Simulation summary

r2SCAN gives AgO5Pt2 (space group C2/c) a site magnetic moment (max.) of 0.29 μ_B, a μ0M of 0.00 T, a magnitude of the spin polarisation P at the Fermi energy of 0.0 % and an energy gain of the FM state over the most stable alternative spin configuration of -11 meV per magnetic atom.